Simulation summary

crystal & case & functional & remark & result \\
\hline
adsorbate-free Y$_{2}$O$_{3}$(111) in the bixbyite structure & O atom (in C2H3O2; bonded to C, and to Y of the surface) of reacted acetic acid (split into C2H3O2 (on Y) and H (on O)), 0.52 nm⁻² coverage & PBEsol ΔSCF on r2SCAN+rVV10 geometries & not checked against measurements; other products may be lower & ΔE$_{B}$(O 1s) relative to C-bonded O in AcOH gas -1.38 eV \\
amorphous SiO$_{2}$ with a monoclinic HfO$_{2}$(001) overlayer & O atom (bonded to 3 Si at 1.77 to 1.81 Å; 4.0 Å from the defect's centre; 4.0 Å into the amorphous SiO2 from the interface) at an O vacancy (charge +2; 3.5 Å into the amorphous SiO2 from the interface) in a stack & r2SCAN ΔSCF on HSE06 geometries & atoms' shifts narrowly missed their lab check; one small model of the interface; includes a wider rearrangement of the stack; atoms move off their sites; not converged with the cell's size & defect-induced shift in the O 1s binding energy of the same atom 2.43 eV \\
adsorbate-free Cu (111) facet & O atom (in OH; bonded to H, and to 3 Cu of the surface) of reacted HO2 (split into OH (on Cu) and O (on Cu)), 1.14 nm⁻² coverage & RPBE ΔSCF on r2SCAN+rVV10 geometries & not checked against measurements; other products may be lower & shift in O 1s core ionisation energy (binding energy plus adsorbate-free surface work function) relative to oxygen attached to 2 H in H$_{2}$O gas -4.12 eV \\
amorphous mixed oxide of indium, gallium and zinc in the atomic proportions 10:1:1 & O atom (neighbours Ga at 1.87 Å (which has 4 O), In at 2.11 Å (5 O), In at 2.22 Å (5 O)), undefected host, quenched structure no. 1 & r2SCAN ΔSCF & not checked against measurements; a learned potential made the glass & ΔE$_{B}$(O 1s) with respect to the pristine-film O average 0.56 eV \\